formula; symmetry; functional; compression modulus [GPa]
nickel indium germanide (Ni3InGe2); P6/mmm; r2SCAN; 144
Pt-Ni-In compound Pt2NiIn; P4/mmm; r2SCAN; 199